Compound, Symmetry, Case, Functional, Remark, Vacancy trapping energy of interstitial sulfur neglecting zero-point energy (positive when trapping is favorable) [eV], "S–vacancy binding energy (relative to interstitial S, positive for attraction, with r2SCAN ZPE correction) [eV]"
Ni2Al3, P-3m1, "S trapped at a vacancy of Al, the lowest of the inequivalent Al sites, S next to 5 Ni and 6 Al", RPBE on rescaled r²SCAN geometries, "not checked against measurements; the lowest interstitial has a host atom off its site, which may take a high barrier to reach; in the undisturbed crystal it would dissolve less, bind to vacancies more strongly and perhaps move faster; includes the vacancy's move to another kind of site", 2.40, 2.41